Calculated properties

HCp adsorbed on the iridium (211) surface
functional: r2SCAN+rVV10//rev-vdW-DF2
remark: the same calculation in rev-vdW-DF2 missed its lab check
binding energy to the surface (negative if bound): -3.75 eV
ΔE_f [CH4(g)/H2(g) reference]: 3.01 eV

gas-phase dissociation SeCl(NMe2)⁻ (in loosely held pieces) → Se(NMe2) + Cl⁻
functional: ωB97M-V//ωB97X-D3(BJ)
remark: not checked against measurements
dissociation energy at 0 K: 0.61 eV

AlPt2 [Pnma], r2SCAN-relaxed structure, b < a < c
functional: LAK
average Fermi velocity: 5.68 ×10⁵ m/s

Ge:Te (Fd-3m, [Te] = 8.1×10²⁰ cm⁻³, 1.85% of Ge sites), regularly spaced neutral dopants, constrained to the pristine r2SCAN cell, no SO coupling, CBM assigned to the L point
functional: LAK on r2SCAN geometries
remark: not checked against measurements
calculated energy gap of the pure host crystal: 0.754 eV

Si2Cl6/Cl/Si0.5Ge0.5(100)-(2×1) with 1 ML Cl, i.e. one Cl per surface dimer atom, intact molecule, surface coverage 0.82 nm^-2
functional: r2SCAN+rVV10
remark: not checked against measurements; one random arrangement of the alloy
ΔE_ads (negative means binding): -0.42 eV

fluorine incorporated in place of oxygen in an amorphous In-Zn-O network (In-to-Zn ratio of 5 to 1), 3-fold O site, pre-defect bonds to In of 2.06/2.13/2.24 Å
functional: DFT-r2SCAN
remark: a learned potential made the glass; not checked against measurements; one site in one model; in a larger cell the conduction band may take its electrons
(+/-) transition level below the conduction band: -1.75 eV

MgO [Fm-3m], B on Mg's site next to a vacancy of Mg, in its lowest form at each charge
functional: DFT-r2SCAN
remark: not checked against measurements
minimum principal component of the elastic dipole tensor, charge state +1, Fermi level at the valence band maximum (positive for expansion): 0.4 eV
intermediate principal value of the elastic dipole tensor (positive = expansive) for charge state +1, Fermi level at the VBM: 4.9 eV
largest eigenvalue of the defect force-dipole tensor at charge +1, with the Fermi level at the valence band edge (positive when the defect expands the lattice): 10.6 eV

reaction Al(CH3CH(CH2)CH3)(CH3CH(CH3)O)* → Al(CH3CH(CH2)CH3)* + CH3CH(CH3)O* on Al-terminated γ-TiAl(110)
functional: optB88-vdW//rev-vdW-DF2
remark: the same calculation in rev-vdW-DF2 missed its lab check
energy barrier for the surface reaction from the adsorbed initial state: 0.60 eV

Co(acac)3 adsorbed on Al/Co-terminated CoAl(110), acac: acetylacetonate
functional: rev-vdW-DF2
change in zero-point energy upon adsorption: -0.08 eV
net adsorbate charge (Bader partitioning of the electron density): -1.98 e
change in work function due to adsorption of one adsorbate per 1.6 nm²: -1.45 eV
highest harmonic wavenumber of the adsorbate: 3116 1/cm

the gas-phase dissociation SnFCl → SnCl + F
functional: B2GP-PLYP-D3(BJ)//ωB97X-D3(BJ)
remark: not checked against measurements
bond dissociation energy D_0: 5.06 eV

amorphous SiO2 with 4.1 OH/nm², reaction EtOH → OEt* + H* (by O-H scission, opening one of the surface's Si-O bonds; EtOH = ethanol), slab cell with a surface area of 1.45 nm²
functional: optB88-vdW//r2SCAN+rVV10
remark: not checked against measurements; one patch of a glass that a learned potential made; the slab has a lower form
reaction energy from the separated reactants to the adsorbed products: -0.86 eV

NiCl2(10-14), reaction Ni* + 2 Cl* + H(Me2amd)(g) → Ni vacancy + NiCl(Me2amd)(g) + HCl(g) (Me2amd = N,N'-dimethylacetamidinate) at a top Ni atom (originally bonded to 5 Cl), 1.44 nm² cell
functional: r2SCAN+rVV10
remark: this method missed its lab check on which materials etch
overall energy of reaction per atom etched: 3.48 eV

alpha-Al2O3, interstitial Si (Si_i), direction-averaged, q = +4, n_def = 1e20 cm⁻³, carrier-phonon scattering not included
functional: r2SCAN + T-matrix and Boltzmann transport
remark: this method missed its lab check on dopants that give free carriers; the defect's scattering is probably a little low
κ_ph at room temperature for a 20 nm phonon-boundary scattering length: 9.73 W m⁻¹ K⁻¹
κ_ph at room temperature for a 100 nm phonon-boundary scattering length: 15.2 W m⁻¹ K⁻¹
κ_ph at room temperature for a 1000 nm phonon-boundary scattering length: 22.8 W m⁻¹ K⁻¹

[Co(C2O4)(H2O)4]+ (solvent: water), octahedral, singlet, ligand bound by 2 carboxyl O; ligand, in any protonation state: oxalate
functional: ωB97M-V/SMD//B3LYP-D4 with 12 explicit outer waters
total IAO charge on the outer water molecules: 0.59 e

gas-phase reaction between SiH2Cl2 and NH2 yielding SiHCl2 and NH3 by abstraction
functional: ωB97M-V//ωB97X-D3(BJ)
remark: this method missed its lab check on activation energies
activation enthalpy at 298 K relative to the separated reactants on the doublet surface: 15.1 kJ mol⁻¹

reaction [NbO(OH)4(H2O)]⁻ + Cl⁻ + H⁺ ⇌ [NbOCl(OH)3(H2O)]⁻ + H2O in aqueous solution
functional: ωB97M-V/SMD//B3LYP-D4 with 12 explicit outer waters
remark: not checked against measurements, and ωB97M-V/SMD's mean absolute error on binding constants is 1.8 log units
log_10 K (25 °C): 3.5
standard molar Gibbs energy of reaction at 25 °C: -20.2 kJ mol⁻¹

silylation channel of the gas-phase GeH4 + SiH4 reaction leading to GeH3SiH3 + H2
functional: transition-state theory with Eckart tunneling on ωB97M-V//ωB97X-D3(BJ)
remark: not checked against measurements
log10 of the fraction of collisions leading to reaction at 100 °C (high-pressure limit): -42.4
log10 of the fraction of collisions leading to reaction at 200 °C (high-pressure limit): -34.2
log10 of the fraction of collisions leading to reaction at 300 °C (high-pressure limit): -28.6
log10 of the fraction of collisions leading to reaction at 400 °C (high-pressure limit): -24.6

amorphous In-Ga-Zn oxide (In:Ga:Zn = 5:1:6), O atom (bonded to 3 In and 1 Zn at 1.96 to 2.54 Å), defect-free, quenched sample 2
functional: LAK on r2SCAN geometries
remark: such values missed their lab check; a learned potential made the glass
nuclear quadrupole coupling constant C_Q of ¹⁷O: -2.65 MHz

hydroxylated monoclinic HfO2(-111), with 2.3 terminal OH and 2.3 bridging OH per nm², band of the O-H stretch of hydrogen-bonded OH bonded to two Hf (one mode per cell) at the reacting site after the step O-H* + HfBr4 → O-HfBr3* + HBr, 1.3 nm² cell
functional: r2SCAN+rVV10
remark: not checked against measurements; the product may have lower forms
IR intensity per cell from the dynamic dipole normal to the surface: 25 km/mol

reaction dmap* + O* → CH3N(CH2)CH2CH(CH3)O* + OH* on Ni(111), dmap: 1-dimethylamino-2-propoxide
functional: optB88-vdW//rev-vdW-DF2
remark: the same calculation in rev-vdW-DF2 missed its lab check
reaction barrier referenced to the separately adsorbed reactants: 1.55 eV

non-crystalline In–Ga–Zn oxide with [In]:[Ga]:[Zn] = 2:1:1, O atom (neighbours Ga at 1.87 Å (which has 5 O), In at 2.09 Å (4 O), In at 2.19 Å (5 O); 1.52 Å from the defect) at an O vacancy (charge +2; the missing O was bonded to 2 In, 1 Ga and 1 Zn; nearest metals In at 2.1 Å, Zn at 2.4 Å, Ga at 2.4 Å, In at 2.7 Å and In at 3.5 Å)
functional: HSE06 on r2SCAN geometries
remark: such values missed their lab check; a learned potential made the glass; the structure isn't a minimum in HSE06
nuclear quadrupole coupling constant C_Q of ¹⁷O: 5.16 MHz
quadrupolar asymmetry parameter η_Q: 0.57

the gas-phase ligand exchange Pt(MeCp)(CH3)3 + Zn(C2H5)2 → Pt(C2H5)(MeCp)(CH3)2 + Zn(C2H5)(CH3)
functional: transition-state theory with Eckart tunneling on ωB97M-V//ωB97X-D3(BJ)
remark: not checked against measurements; a far lower saddle may exist; another path may be far faster
log10 of the bimolecular rate constant in cm³/(molecule·s) at 100 °C (high-pressure limit): -41.5
log10 of the bimolecular rate constant in cm³/(molecule·s) at 200 °C (high-pressure limit): -36.3
log10 of the bimolecular rate constant in cm³/(molecule·s) at 300 °C (high-pressure limit): -32.9
log10 of the bimolecular rate constant in cm³/(molecule·s) at 400 °C (high-pressure limit): -30.5

4H-SiC [P63mc], C–H complex (C_i–H_i), 4H polytype, charge 0, spin 1/2, about Cs symmetry, nucleus: C with 1 H at 1.09 Å, 1 C at 1.40 Å and 2 Si at 1.81 Å, part of the defect, 1.4 Å from the atom with the most spin
functional: r2SCAN on HSE06 geometries
spin density integrated over the atom's Voronoi cell: 0.061 electrons

MoCl4 on Mo(110)
functional: rev-vdW-DF2
remark: some starts fell apart, so it may be short-lived
shortest Mo(adsorbate)–Mo(surface) bond length: 2.46 Å
shortest Cl-Mo distance (adsorbate Cl, surface Mo): 2.50 Å
longest intra-adsorbate Mo-Cl bond length: 2.61 Å

AlBrCl2* dissociation to AlCl2* + Br* on the Al3Sc(111) surface exposing both Al and Sc
functional: RPBE//rev-vdW-DF2
energy barrier for the surface reaction from the adsorbed initial state: 0.12 eV
saddle-point energy with respect to the gaseous reactant: -0.91 eV

gaseous Ge(OH)(dmamp), name: (1-dimethylamino-2-methyl-2-propoxo)(hydroxo)germanium
functional: B2GP-PLYP-D3(BJ)//ωB97X-D3(BJ)
remark: not checked against measurements; the ion is at best metastable
anion vertical detachment energy (after anion rearrangement): 0.52 eV

interstitial H2O (molecular or as 2 OH) in low-density amorphous InGaZnO4 (ρ = 5.24 g/cm³), at a site beside a void where it rests at charge 0 as two hydroxyls, with O bonded to In at 2.06 Å, In at 2.09 Å, and O bonded to Zn at 2.02 Å, In at 2.33 Å, In at 2.38 Å
functional: DFT-r2SCAN
remark: a learned potential made the glass; not checked against measurements, and a related check on crystals missed; one site in one model
energy change on splitting the molecule into two hydroxyl groups: -0.42 eV

Ca/Si co-substituted wurtzite Al0.67Sc0.33N with cation-site fractions of 2.08% Ca and 2.08% Si, stress-free, Al30Sc16SiCaN48 SQS supercell, one configuration
functional: DFT-PBEsol
static dielectric tensor component ε_11 = ε_22 at constant strain (3 ∥ c): 10.11
static k value along c at fixed strain: 13.98

Li/Ta co-substituted wurtzite AlN with cation-site fractions of 4.17% Li and 4.17% Ta, stress-free, Al44Li2Ta2N48 SQS supercell, one configuration
functional: r2SCAN+rVV10
static dielectric tensor component ε_11 = ε_22 at constant strain (3 ∥ c): 8.20
static k value along c at fixed strain: 10.29

NH2/NH-terminated β-Si3N4(0001) (6.0 NH2 nm⁻², 6.0 NH nm⁻²), reaction N-H* + Ta(NtBu)(NEt2)3 → N-Ta(NtBu)(NEt2)2* + HNEt2 (first ligand exchange), lateral cell area of 1.50 nm²
functional: r2SCAN+rVV10
remark: not checked against measurements
adsorption energy of the reactant before it reacts (negative values mean binding): -1.01 eV
overall reaction energy, from separated reactants to separated products: -0.63 eV
reaction energy at the most stable site found, from separated reactants to separated products: -0.75 eV
reaction energy ΔE, separated reactants → adsorbed products (before desorption): -0.20 eV

restructured hexagonal La2O3(0001) surface, hydroxylated with OH groups, onto which 1.7 HF per nm² have been adsorbed, A = 1.20 nm² per surface cell
functional: r2SCAN+rVV10
remark: a rebuilt layer, which a real surface needn't reach
mean Bader atomic charge q_B of added F bonded to 4 neighboring La, one or more of them over 0.6 Å higher than the F: -0.83 e
average F-La bond length for added F bonded to 4 La (at least one of them more than 0.6 Å above the F): 2.566 Å

W5Si3 [I4/mcm], at stoichiometry
functional: PBEsol + transition-state theory with r2SCAN vibrations
remark: the same calculation in r2SCAN missed its lab check on diffusion in compounds; leaves out a mechanism that could be faster; a lower path may exist
Arrhenius activation energy of the basal-plane mass-transport diffusion coefficient of complete formula units (not a tracer coefficient) at 300 °C: 6.41 eV
base-10 logarithm of the in-plane (basal) formula-unit diffusion coefficient for net, non-tracer transport, in cm²/s, at 100 °C: -83.1
base-10 logarithm of the in-plane (basal) formula-unit diffusion coefficient for net, non-tracer transport, in cm²/s, at 300 °C: -52.9
base-10 logarithm of the in-plane (basal) formula-unit diffusion coefficient for net, non-tracer transport, in cm²/s, at 400 °C: -44.5